| formula | space group | system | functional | remark | result |
|---|---|---|---|---|---|
| AlLaS3 | Pm-3m | - | revM06 | - | cell volume per atom 20 Å3/atom |
| Cu7Pt5 | Cmmm | - | DFT (PBEsol) | - | Debye temperature (elastic) 281.7 K |
| CdTi4Sb | P-6m2 | - | MS2 | doubtful: it includes the strain energy of another functional's geometry | heat of formation -0.3 eV/atom |
| PdGe2 | Cmce | at the lattice parameters of CoGe2 | vdW-DF2 | - | mean density of states in a window of roughly ±0.4 eV centred on EF 0.300 states/eV per atom |
| SnTe2 | Pa-3 | (111) plane strained biaxially by +3% | r2SCAN meta-GGA | doubtful | mean density of states in a window of roughly ±0.4 eV centred on EF 0.474 states/eV per atom |
| Pb2Zr3HfAs2 | P-3m1 | P-3m1 chemical order, 0% hetero-pairs | HSE06 hybrid DFT | - | calculated bandgap 0.0 eV |
| In3AgAu2Y2Ca | Cm | - | HISS | doubtful: it includes the strain energy of another functional's geometry | energy difference ΔE with respect to the Amm2 ordered configuration -4.674 meV per atom |
| Zn5PbS4Se2 | P3m1 | - | r2SCAN meta-GGA | - | cell volume per atom 22 Å3/atom |
| Pt2Si | P63/mmc | - | revTPSS | - | mean density of states in a window of roughly ±0.2 eV centred on EF 0.366 states/eV per atom |
| BaAg2GeSi | I4mm | - | HSE03 | - | mean density of states in a window of roughly ±0.2 eV centred on EF 0.330 states/eV per atom |
| Cu5AgNi | R3m | (0001) biaxial strain, ε∥ = +2%, ε⊥ = 0 | SevenNet-l3i5 (machine-learned potential) | - | E_strained − E_unstrained 9.511 meV per atom; mean in-plane stress σ∥ (positive = tensile) 5.719 GPa |
| AlBN2 | R3m | - | r2SCAN meta-GGA | - | conduction-band effective mass 0.42 m_e |
| ZnNi3La2Sb4 | P-4m2 | +1% strain applied along the [110] axis | AM05 | doubtful: the average over energy may be far from the value at the Fermi level itself, and can even change the other way | mean density of states in a window of roughly ±0.2 eV centred on EF 0.402 states/eV per atom |
| Bi2Al2Au5Co | P3m1 | - | MACE-MPA-0 (machine-learned potential) | - | compression modulus 67 GPa |
| Ag2Zn2AlGaTe6 | P1 | - | r²SCAN+D4 | - | calculated smallest direct gap 0.748 eV |
| VRuCoPt | Pmmm | - | HSE06 hybrid DFT | - | aggregate shear-wave velocity VS 3.746 km s⁻¹; Debye temperature (elastic) 530.5 K |
| InRbAs | C2/m | - | HSE06 hybrid DFT | doubtful: it includes the strain energy of another functional's geometry | heat of formation -0.5 eV/atom |
| Na2CsSbSe4 | I-42m | +0.8% strain applied along the [100] axis | r2SCAN meta-GGA | - | cell volume per atom 34 Å3/atom |
| CuCsSe | P63/mmc | - | PET-OMAD-S (machine-learned potential) | - | heat of formation -0.7 eV/atom |
| Fe2MnNi | Fm-3m | on the lattice of Fe2MnPt | MS-PBEl | - | magnetic moment 2.5 μB/atom |
| FeNb8 | I4/mmm | - | MACE-MPA-0 (machine-learned potential) | - | Hill-averaged shear modulus GH 33.46 GPa; VRH-averaged elastic modulus E 94.71 GPa; elastic stiffness coefficient c11 288.2 GPa; elastic stiffness coefficient c12 137.2 GPa; elastic stiffness coefficient c13 138.6 GPa; elastic stiffness coefficient c33 271.1 GPa |
| ZrPtSe3Te | Pm | +0.75% strain applied along the [001] axis | HSE06 hybrid DFT | doubtful | calculated bandgap 0.3 eV |
| C4H8N10O8 | P-1 | - | vdW-DF2 | - | calculated smallest direct gap 2.532 eV |
| Ba4RuAu | C2/m | - | r2SCAN meta-GGA | - | calculated bandgap 0.0 eV |